TaAs (tantalum monoarsenide) in P63/mmc by PBE => density of electronic states g(E) within roughly 0.2 eV on either side of the Fermi level 0.311 states/eV per atom, energy difference ΔE with respect to the I41md phase 81.78 meV per atom
Hf2Zn in I4/mmm by PBEsol => density of electronic states g(E) within roughly 0.2 eV on either side of the Fermi level 0.747 states/eV per atom, mean Fermi speed 3.910 10⁵ m/s
BP (boron monophosphide) in P-6m2 by PW91 => density of electronic states g(E) within roughly 0.2 eV on either side of the Fermi level 0.312 states/eV per atom, mean Fermi speed 14.16 10⁵ m/s
TiNiSi4 in R-3m by PBEsol => density of electronic states g(E) within roughly 0.2 eV on either side of the Fermi level 0.342 states/eV per atom
SnSi3CGe3 in Amm2, -2% uniaxial strain along [010] by PW91+SOC => density of electronic states g(E) within roughly 0.2 eV on either side of the Fermi level 0.241 states/eV per atom
YCl (yttrium monochloride), ultrathin sheet by r2SCAN => density of electronic states g(E) within roughly 0.2 eV on either side of the Fermi level 1.620 states/eV per atom
Ni2GeSi in P21/m by PBEsol => density of electronic states g(E) within roughly 0.2 eV on either side of the Fermi level 0.290 states/eV per atom
NbC (columbium carbide) in Fm-3m, on the lattice of HfC by revPBE => density of electronic states g(E) within roughly 0.2 eV on either side of the Fermi level 0.434 states/eV per atom, mean Fermi speed 7.141 10⁵ m/s